First-principles data

eta-AuSn4 (Ccce), -1.6% biaxial strain in the (010) plane; DFT-r2SCAN; lowest optical-branch frequency at the BZ center (negative for an imaginary mode): 35.97 cm-1
AlZn₃Ca₂ (No. 8); SG4; ΔH_f: -0.3 eV per atom
Hg₂Zn₂STe₃ (No. 160); Stillinger-Weber (force field); lowest optical-branch frequency at the BZ center (negative for an imaginary mode): 31.34 cm-1
PtPd₂MnO₆ (No. 65), +0.75% isotropic strain within the (001) plane; TASK; density of states within about 0.2 eV of the Fermi energy: 0.336 states/eV per atom; spin polarization near E_F: -7.06 %; maximum local spin moment: 4.421 μ_B